Simulation summary

According to r2SCAN, an In atom (bonded to 6 O; 2.38 Å from the defect) at interstitial H (charge -1; as a hydroxyl; nearest metals In at 2.1 Å, In at 2.4 Å, In at 2.4 Å, In at 2.7 Å and In at 2.8 Å) in amorphous In-Ga oxide (In:Ga = 2:1) (remark: such values missed their lab check, which had only other elements; a learned potential made the glass; the structure isn't a minimum in HSE06; it may ionize in a larger cell; metals trap two of the electrons, and in HSE06 such forms are almost never as stable as charge +1; the sign means little, as η is near 1) has a quadrupole coupling C_Q of ¹¹⁵In of 155 MHz and a field-gradient asymmetry η of 0.90.

At the level of a mean-field microkinetic model on r2SCAN+rVV10//rev-vdW-DF2 (worse than guessing on published processes), thermal ALD of HfN on Hf/N-terminated HfN(100) from HfI4, then (CH3)2NNH2 (doses: 10 Pa for 2 s then 100 Pa for 10 s, with 5 s purges) (remark: this model missed its lab check; the model lacks some of a nitride's states, so a lack of growth may be false; no growth of HfN; that may be false, as this functional puts deposition too far uphill) shows a net Hf growth per cycle (400 °C) of 0.012 atoms/nm² and a net N growth per cycle (400 °C) of 0.016 atoms/nm².

At the r2SCAN level, In2O3 (Ia-3) with Sc on 1.56% of the In sites (4.8×10²⁰ cm⁻³) (periodic array of neutral dopants, site beside 6 O, at the undoped r2SCAN lattice, site symmetry 2, no spin-orbit coupling) (remark: the same calculation in HSE06 missed its lab check; another form is close in energy, and other methods may prefer it) shows a calculated change in the band gap on doping (between the host-like band edges) of 0.048 eV.

According to r2SCAN, an O atom (bonded to 4 In; 3.46 Å from the defect) at an O vacancy (charge +2; the missing O was bonded to 3 In; nearest metals In at 2.1 Å, In at 2.2 Å, In at 2.4 Å, In at 2.8 Å and In at 3.3 Å) in amorphous In2O3 (remark: not checked against measurements; a learned potential made the glass; without the cell's charged background, about 0.2 eV higher per unit of positive charge; with the core hole its sign may differ) has an initial-state O 1s binding-energy shift (relative to its element's mean in the defect-free film) of 0.14 eV and an initial-state O 1s binding-energy shift (relative to the same atom without the defect) of -0.20 eV.

According to PBEsol, ZrO$_2$ (polar orthorhombic Pca2₁) doped with Sc on 12.5% of the cation sublattice and charge-balanced by vacancies on 3.12% of O sites (clamped to the polar phase's (001) plane at 0% biaxial strain, in its own lowest orientation, one quasi-random Zr28Sc4O62 cell) (remark: not checked against measurements) has a shortest edge of the pseudocubic cell of 5.053 Å, a middle edge of the pseudocubic cell of 5.090 Å and a longest edge of the pseudocubic cell of 5.218 Å.

According to PBEsol ΔSCF on r2SCAN+rVV10 geometries, a Sn atom (bonded to 3 N, and to As of the surface) of intact adsorbed Sn(NMe2)4 on bare GaAs(110) (coverage 0.74 per nm²) (remark: its lab check passed, but had no case like this; partly dissociated, with a bond stretched by over 18%; its calibration, in a metal, may not carry over) has a core-level Sn 3d5/2 binding energy (from the vacuum level of the adsorbate-free surface, calibrated to one measured line) of 490.77 eV.

According to LC-ωPBE-D3(BJ)/SMD//B3LYP-D4 with no outer waters, the aqueous conversion of [Ce(H3SiO4)(OH)(H2O)6]²⁺ (square antiprismatic, singlet, ligand bound by 1 O, protonated at O ×3) to [Ce(H3SiO4)(OH)(H2O)5]²⁺ (capped trigonal prismatic, singlet, ligand bound by 1 O, protonated at O ×3) (balanced by liquid water; ligand, in any protonation state: silicate) (remark: not checked against measurements) has a standard Gibbs energy change at 25 °C of -4.3 kJ/mol.

According to optB86b-vdW on r2SCAN geometries, Mn on Hf's site in Hf (P63/mmc) (remark: not checked against measurements) has a solution energy (against bulk Mn) of 0.73 eV.

According to r2SCAN, layered hexagonal (held flat) ZnO with Be on 25% of the cation sites (clamped to the wurtzite phase's (0001) plane at -3% biaxial strain, one quasi-random Zn36Be12O48 cell) (remark: not checked against measurements) has a lattice constant a of 3.005 Å and a lattice constant c of 5.726 Å.

At the r2SCAN+rVV10 level, the reaction Ge-Se + NH3 → Ge-NH2 + H-Se of one molecule with one Ge-Se bond in amorphous GeSe network (at one 2.43 Å bond picked for a low transition state, with the attacked Ge bonded to 2 Se and 2 Ge, and the leaving Se to 2 Ge at an angle of 94° to the bond) (remark: a learned potential made the glass; other bonds change too) shows a zero-point correction to the reaction energy (from the free gas and the empty glass) of 0.01 eV.

According to RPBE//r2SCAN+rVV10, the etch step SOCl2(g) → Cl (on 3 Y) + SOCl (on 1 O and 1 Y) (SOCl2 breaking its S-Cl bond) on bare (111)-oriented bixbyite Y$_2$O$_3$ surface (1.94 nm² cell) (remark: not checked against measurements) has an adsorption energy before reaction (negative if bound) of -0.13 eV and a reaction energy (from the separated reactants to the product) of -2.59 eV.

At the r2SCAN with HSE06 band edges level, Ag$_{i}$ in wurtzite beryllium oxide (remark: a lower state may be missing; the guest may have taken a host atom's site; less sure for a partly filled d or f shell; the carriers may be the host's own; the host's gap may be too narrow) shows a transition level above valence band (+1/0) of 6.54 eV, a transition level below conduction band (+1/0) of 3.02 eV, a transition level above valence band (0/-1) of 7.25 eV and a transition level below conduction band (0/-1) of 2.31 eV.